Computed values

compound	symmetry	case	functional	formation enthalpy [eV]
Sr8Al7	P213	neutral Al vacancy, site 12b at 0.0 0.33 0.06, Al-rich	DFT (r2SCAN)	1.13